Calculated properties

## wurtzite GaN (P6_3mc), Sn-vacancy pair (Sn_Ga–V_N), most favourable atomic arrangement for each defect charge
DD-r2SCAN results
remark: not checked against measurements
minimum principal component of the elastic dipole tensor for q = 0 (positive = expansive): -2.1 eV
second-largest principal component of the elastic dipole tensor for charge state 0 (positive if the defect expands the lattice): 2.0 eV
largest eigenvalue of the defect force-dipole tensor at charge 0 (positive when the defect expands the lattice): 16.2 eV

## wurtzite AlN (P63mc), Ga on Al's site next to Hf on Al's site, charge 0, spin 1/2, about C1 symmetry, nucleus: Al with 4 N at 1.87 to 1.90 Å, 5.33 Å from the atom with the most spin
HSE06 hybrid DFT results
²⁷Al nuclear quadrupole coupling constant (NQCC): 2.27 MHz
EFG asymmetry parameter η: 0.57
atomic spin population (Voronoi partitioning): 0.008 electrons
site-projected net spin of s character (PAW sphere): 0.003 electrons
site-projected net spin of p character (PAW sphere): 0.003 electrons
d contribution to the site's PAW-sphere spin magnetisation: 0.001 electrons

## amorphous In-Zn oxide (In:Zn = 1:3), In atom (bonded to 6 O at 2.10 to 2.52 Å), defect-free, quenched sample 5
HSE06 on r2SCAN geometries results
remark: such values missed their lab check, which had only other elements; a learned potential made the glass
QCC C_Q for In-115: 122 MHz

## reaction Hf(cyclo[C(CH2)CHCHCHCH])(MeCp)* → Hf(MeCp)* + cyclo[C(CH2)CHCHCHCH]* on Si-terminated HfSi(210) (axes b < c < a)
harmonic transition-state theory on optB88-vdW//rev-vdW-DF2 results
remark: the same calculation in rev-vdW-DF2 missed its lab check on barriers; an adsorbate's ring lies on the surface, and has nearly left its metal
decadic logarithm of the forward rate coefficient in s⁻¹ at 200 °C: 5.0
decadic logarithm of the forward rate coefficient in s⁻¹ at 300 °C: 6.5
decadic logarithm of the forward rate coefficient in s⁻¹ at 400 °C: 7.6

## m-ZrO2, Cr incorporated on the Zr sublattice, charge -1, spin 3/2, about C1 symmetry, nucleus: Zr with 7 O at 2.05 to 2.27 Å, 3.12 Å from the atom with the most spin
HSE06 hybrid DFT results
atomic spin population (Voronoi partitioning): 0.002 electrons
site-projected net spin of s character (PAW sphere): 0.002 electrons
d contribution to the site's PAW-sphere spin magnetisation: 0.001 electrons

## CCO* dissociation into CO* and C* on Mo(321) with 18.9 preadsorbed O atoms per nm², supercell area of 1.11 nm²
r2SCAN+rVV10//rev-vdW-DF2 results
remark: the same calculation in rev-vdW-DF2 missed its lab check on clean surfaces' barriers; the surface itself rearranges; the layer rearranges into a lower form than its reference; an adsorbed state may be short-lived; the layer has a lower arrangement that the search missed; counts from the reactant's rearranged layer; may include a further rebuilding of the surface
activation energy from the adsorbed reactant: 1.84 eV

## the gas-phase ligand exchange ReF6 + Al(C2H5)3 → Re(C2H5)F5 + Al(C2H5)2F
PBE0-D3(BJ)//ωB97X-D3(BJ) results
remark: not checked against measurements; strong spin-orbit coupling is left out
Δ‡H at 298 K (doublet PES, referenced to separated reactants): 5.8 kJ mol⁻¹

## monoclinic HfO2 (P2_1/c), C-S pair (C_O–S_O), most favourable atomic arrangement for each defect charge
r2SCAN meta-GGA results
remark: its two charges lie on unlike sites or axes; not checked against measurements
transition level ε(-2/0) measured from the VBM: 3.02 eV
rate of change with pressure of ET − EV for the (0/-2) level: 21 meV/GPa
rate of change with pressure of EC − ET for the (0/-2) level: -15 meV/GPa

## Nb4N3 (I4/mmm), dissolved Ti, rich limits set by the pure elements or spontaneous vacancies, ignoring other compounds
r2SCAN meta-GGA results
remark: this method missed its lab check
equilibrium activation energy for diffusion by the Nb vacancy mechanism, relative to its most stable site (Nb-rich limit): 5.17 eV
equilibrium activation energy for diffusion by the Nb vacancy mechanism, relative to its most stable site (N-rich limit): 3.54 eV

## process e⁻ + Cr(CO)4(PF3) → Cr(CO)4⁻ + PF3 (DEA, gas phase)
B2GP-PLYP-D3(BJ)//ωB97X-D3(BJ) results
remark: not checked against measurements; spin-contaminated
thermochemical onset at 0 K: 0.04 eV

## Aurivillius-phase SrBi2Ta2O9 (Cmc21), C on O's site, on the 8b site with 1 Ta neighbours at a mean 1.89 Å
DD-RSH-CAM results
shortest C–O bond length, q = +6: 1.25 Å
C displacement from the ideal lattice site, charge state +6: 1.28 Å
shortest C–Ta bond length, q = -2: 1.96 Å
C displacement from the ideal lattice site, charge state -2: 0.24 Å

## amorphous InGaZnO_x (In/Ga/Zn molar ratio 3/1/1), O atom (neighbours In at 2.08 Å (which has 4 O), In at 2.26 Å (4 O), In at 2.26 Å (6 O); 2.29 Å from the defect) at an O vacancy (charge 0; the missing O was bonded to 4 In; nearest metals In at 1.8 Å, In at 1.9 Å, In at 2.3 Å, In at 2.8 Å and Zn at 3.8 Å)
r2SCAN with a full core hole results
remark: such values missed their lab check; a learned potential made the glass; the structure isn't a minimum in HSE06; includes a lasting rearrangement of the glass
O K-edge XAS onset shift vs. the same atom in the defect-free structure: -0.95 eV
shift of the intensity-weighted mean energy of the O K-edge absorption vs. the same atom with the defect absent: -0.33 eV